Computed values

wurtzite AlN with In on 16.7% of the cation sites, (0001) film at +1% biaxial strain, one quasi-random Al40In8N48 cell, lowest unconstrained path found for polarization reversal in 48 formula units by LDA (remark: not checked against measurements) => polarization reversal barrier 93.3 meV per formula unit
(Zn, Si)-codoped w-GaN with Zn on 4.17% and Si on 4.17% of cation sites, stress-free, one Ga$_{44}$Zn$_{2}$Si$_{2}$N$_{48}$ SQS, homogeneous ferroelectric reversal along the path through the layered-hexagonal nonpolar reference by r2SCAN+rVV10 (remark: not checked against measurements) => polarization reversal barrier 486.5 meV per formula unit, energy difference between the reversed and initial states at fixed dopant positions 0.1 meV per formula unit, P$_{s}$ along c (ΔP/2) 135.0 μC/cm2
polar Pca2₁ phase of Hf$_{0.5}$Zr$_{0.5}$O$_{2}$ with 6.25 cat.% Al and compensating vacancies on 1.56% of O sites, biaxially strained (-1%) (001) film, single Hf$_{15}$Zr$_{15}$Al$_{2}$O$_{63}$ SQS, coherent polarization reversal through the tetragonal structure by r2SCAN+rVV10 (remark: not checked against measurements; the tetragonal structure is distorted) => polarization reversal barrier 57.0 meV per formula unit, energy difference between the reversed and initial states at fixed dopant positions 41.2 meV per formula unit, P$_{s}$ along c (ΔP/2) 47.6 μC/cm2
polar orthorhombic (Pca2_1) HfO$_{2}$, Ce on 12.5% of cation sites, dopants filling adjacent cation planes in turn, planes normal to the polar phase's c axis, Hf$_{28}$Ce$_{4}$O$_{64}$ cell at zero stress, coherent polarization reversal in which polar layers become spacers and vice versa by LDA (remark: not checked against measurements; another path to the same state is lower) => polarization reversal barrier 115.1 meV per formula unit
wurtzite GaN with Sb on 8.33% of the cation sites, stress-free, one quasi-random Ga44Sb4N48 cell, lowest unconstrained path found for polarization reversal in 48 formula units by HSE06 on r2SCAN+rVV10 geometries (remark: not checked against measurements; the saddle is unconfirmed; may be too low) => polarization reversal barrier 96.7 meV per formula unit
wurtzite ZnO alloyed with Mg at 25% of the cation sites, stress-free, one Zn$_{36}$Mg$_{12}$O$_{48}$ SQS, homogeneous ferroelectric reversal along the path through the layered-hexagonal nonpolar reference by HSE06 on r2SCAN+rVV10 geometries (remark: not checked against measurements) => polarization reversal barrier 84.4 meV per formula unit
La–Sc co-doped polar o-phase HfO$_{2}$ (Pca2_1) with La on 3.12% and Sc on 3.12% of cation sites, compensated by vacancies on 1.56% of O sites, fully relaxed, one Hf$_{30}$LaScO$_{63}$ SQS, lowest unconstrained polarization switching pathway found for 32 f.u. by HSE06 on r2SCAN+rVV10 geometries (remark: not checked against measurements) => polarization reversal barrier 59.9 meV per formula unit
wurtzite Al$_{0.83}$Sc$_{0.17}$N alloyed with Gd at 2.08% of the cation sites, fully relaxed, one Al$_{39}$Sc$_{8}$GdN$_{48}$ SQS, lowest unconstrained polarization switching pathway found for 48 f.u. by LDA (remark: not checked against measurements) => polarization reversal barrier 76.2 meV per formula unit
polar Pca2₁ phase of HfO$_{2}$ with 6.25 cat.% Gd and compensating vacancies on 1.56% of O sites, zero pressure, single Hf$_{30}$Gd$_{2}$O$_{63}$ SQS realization, uniform (no nucleation or domain walls) switching through the tetragonal phase by r²SCAN (remark: not checked against measurements; the tetragonal structure is distorted) => polarization reversal barrier 68.7 meV per formula unit, energy difference between the reversed and initial states at fixed dopant positions 23.2 meV per formula unit, P$_{s}$ along c (ΔP/2) 47.3 μC/cm2
polar orthorhombic (Pca21) HfO2 with uncompensated vacancies on 3.12% of the O sites, stress-free, Hf32O62 cell, uniform polarization reversal through the tetragonal structure by HSE06 on r2SCAN+rVV10 geometries (remark: not checked against measurements) => polarization reversal barrier 74.2 meV per formula unit
polar Pca2₁ phase of HfO$_{2}$ with 6.25 cat.% Mn and compensating vacancies on 3.12% of O sites, at zero stress, one Hf$_{30}$Mn$_{2}$O$_{62}$ SQS realization, spatially uniform switching, roles of polar and spacer layers exchanged by r²SCAN (remark: not checked against measurements) => polarization reversal barrier 72.5 meV per formula unit, energy difference between the reversed and initial states at fixed dopant positions 38.0 meV per formula unit, P$_{s}$ along c (ΔP/2) 46.8 μC/cm2
wurtzite AlN alloyed with Gd at 33.3% of the cation sites, (0001)-oriented film at +1% biaxial strain, single Al$_{32}$Gd$_{16}$N$_{48}$ special quasirandom structure, lowest unconstrained polarization-switching path found for 48 formula units by HSE06 on r2SCAN+rVV10 geometries (remark: not checked against measurements) => polarization reversal barrier 19.8 meV per formula unit
polar orthorhombic ZrO$_{2}$ (space group Pca2₁), (111) film, in-plane biaxial strain -3%, best (lowest) unconstrained path found for reversing P in 32 f.u. by r²SCAN (remark: not checked against measurements; the path passes a structure below both polar states) => polarization reversal barrier 17.7 meV per formula unit
wurtzite AlN doped with Zn on 6.25% of cation sites and charge-compensated by vacancies on 2.08% of the N sites, fully relaxed, one Al$_{45}$Zn$_{3}$N$_{47}$ SQS, lowest unconstrained polarization switching pathway found for 48 f.u. by LDA (remark: not checked against measurements) => polarization reversal barrier 84.6 meV per formula unit
HfO$_{2}$ with tungsten on 6.25% of its cation sites and charge-compensating vacancies on 3.12% of its cation sites, in the polar orthorhombic Pca2_1 phase, stress-free, single Hf$_{29}$W$_{2}$O$_{64}$ special quasirandom structure, collective polarization reversal through the Pbcm intermediate with oxygen crossing the cation planes by PBEsol (remark: not checked against measurements) => polarization reversal barrier 155.1 meV per formula unit, energy difference between the reversed and initial states at fixed dopant positions 2.2 meV per formula unit, P$_{s}$ along c (ΔP/2) 68.1 μC/cm2
wurtzite GaN, (0001) film at 0% biaxial strain, lowest unconstrained path found for polarization reversal in 48 formula units by r²SCAN (remark: not checked against measurements) => polarization reversal barrier 121.4 meV per formula unit